First-principles data

formula, space group, case, experiment, functional, remark, result
ilmenite TiSnO3, -, -, -, HSE06 hybrid DFT, -, theoretical smallest direct gap 2.35 eV
Ga4Bi3Sb, "P-43m, #215", -, -, r2SCAN+rVV10, -, shear modulus 27 GPa; elastic modulus (E) 68 GPa
hexagonal Gd2O3, -, -, "Gd2O3 (Ia-3): formation enthalpy = -433.9 kcal/mol, or -3.763 eV/atom (298 K, combustion calorimetry)", r2SCAN meta-GGA, -, formation energy per atom -3.69 eV/atom
LiPaUO6, "C2/m, #12", -, -, r2SCAN meta-GGA, -, formation energy per atom -3.32 eV/atom
AlPO4, "P2_1, #4", -, AlPO4 (phase not stated): bulk modulus = 36 GPa, r2SCAN meta-GGA, -, bulk elastic modulus 17 GPa
ZrSb, "Fm-3m, #225", -, -, r2SCAN+rVV10, -, formation energy per atom -0.70 eV/atom
Ag2HfGeO5, P41, -, -, r2SCAN meta-GGA, -, net spin moment 0.00 μB/atom
SrCaO2, "P-3m1, #164", spin polarization neglected, -, r2SCAN meta-GGA, -, cell volume per atom 15.4 Å^3/atom
BiSc2F3, "P6_3/mmc, #194", -, -, r2SCAN+rVV10, -, net spin moment 0.00 μB/atom
SiS, Pmna, -, -, r2SCAN+rVV10, -, net spin moment 0.00 μB/atom
Rb2MnBrCl6, "C2/m, #12", -, -, HSE06 hybrid DFT, the magnetic order is undecided, net spin moment 0.00 μB/atom
Y2PdGe3, P6/mmm, -, "Y2PdGe3 (AlB2-derived hexagonal, P6/mmm): band gap = 0 eV (a metal, no gap)", "PBEsol+DMFT at 600 K with a fixed double counting, paramagnetic", -, gap in the paramagnetic DMFT spectral function 0.0 eV; DFT+DMFT mass enhancement factor 1.00; Sommerfeld constant per formula unit calculated within DMFT 5.5 mJ/(mol K²); maximum DMFT instantaneous local moment √⟨m_z²⟩ 0.73 Bohr magnetons; largest dynamically screened local magnetic moment along a single axis in the paramagnetic phase (DMFT) 0.02 Bohr magnetons
SrNb, "P-3m1, #164", -, -, r2SCAN meta-GGA, -, cell volume per atom 39.4 Å^3/atom
BaLa5Ir3, "C2/m, #12", -, -, r2SCAN meta-GGA, -, cell volume per atom 35.7 Å^3/atom
CaPtOF2, Pmm2, -, -, r2SCAN meta-GGA, the magnetic order is undecided, net spin moment 0.02 μB/atom
Sr2Lu2O5, "Pbam, #55", -, -, r2SCAN meta-GGA, -, mass density 7.51 g/cm^3
SrTiTeO5, "P6_3, #173", -, -, "the learned potential PET-MAD, at its own relaxed structure and not DFT's", -, MLIP-relaxed volume 13.59 Å^3/atom; formation energy ΔEf with structures relaxed and evaluated by a machine-learned interatomic potential -2.478 eV/atom; ΔE_MLIP vs. competing phases (all phases MLIP-relaxed) 96 meV per atom
VCo3Pd2, C2/m, -, -, r2SCAN meta-GGA, -, shear modulus 79 GPa; elastic modulus (E) 207 GPa
GeC, "R-3m, #166", -, -, r2SCAN+rVV10, -, theoretical smallest direct gap 2.01 eV
ZnInAlAs2Te, "Cm, #8", -, -, r2SCAN+rVV10, -, cell volume per atom 26.2 Å^3/atom
Na2CdZnBr4, "I-42m, #121", -, -, r2SCAN meta-GGA, -, formation energy per atom -1.05 eV/atom
FeN, "P4_2/mmc, #131", -, -, r2SCAN meta-GGA, -, theoretical band-gap energy 0.16 eV
LuFe4As2, P42/mnm, (211) surface, -, r2SCAN meta-GGA, -, surface formation energy 1.26 J/m^2
Y2NiSi2, "C2/m, #12", -, -, r2SCAN meta-GGA, -, net spin moment 0.13 μB/atom
Gd2RuO5, "Pnma, #62", "double counting: following, bands: pbesol, kelvin: 600", -, PBEsol+DMFT at 600 K, -, proportion of the DMFT states at the poorer bandgap edge belonging to one kind of magnetic ion 0.00 %
FeO2, "I-42d, #122", -, -, r2SCAN+U, -, formation energy per atom -0.97 eV/atom
MoAl2, "Cmcm, #63", -, -, "the learned potential PET-MAD, at its own relaxed structure and not DFT's", -, MLIP-relaxed volume 15.03 Å^3/atom; formation energy ΔEf with structures relaxed and evaluated by a machine-learned interatomic potential -0.309 eV/atom; ΔE_MLIP vs. competing phases (all phases MLIP-relaxed) 43 meV per atom
orthorhombic TmVO3, -, -, -, r2SCAN+U, -, mass density 8.17 g/cm^3; formation energy with respect to competing phases -33 meV per atom
Cr6TcOs, "Pm-3, #200", -, -, r2SCAN meta-GGA, -, bulk elastic modulus 192 GPa
NbV2Si, "P4_2/mmc, #131", (102)-oriented surface, -, r2SCAN meta-GGA, -, workfunction 4.18 eV
Sr3IrO5, P21, -, -, r2SCAN meta-GGA, -, cell volume per atom 15.0 Å^3/atom
Zr2AlSb2, "P4/nmm, #129", -, -, r2SCAN+rVV10, -, mass density 6.63 g/cm^3; formation energy with respect to competing phases 149 meV per atom; energy of cohesion 4.83 eV/atom; Fermi-level density of states 0.61 per eV per atom